First-principles data

tetragonal ordered Sn₀.₂₅Si₀.₇₅ [P-4m2]
functional: PET-OMAD-S (machine-learned potential)
mean κ_lat (T = 300 K): 38.88 W/m-K
lattice contribution to the thermal conductivity normal to the c axis at room temperature: 42.71 W/m-K
lattice thermal conductivity κ_L along c at room temperature: 31.20 W/m-K
orientation-averaged phonon thermal conductivity at room temperature for isotopically pure material: 43.01 W/m-K

triclinic GaKGeSeS₃ [P1]
functional: HSEsol
calculated E_g^dir: 3.528 eV